{"compound": "ZrW₃CrN₅", "space_group": "R3m", "method": "r2SCAN", "formation energy per atom [eV per atom]": -0.45}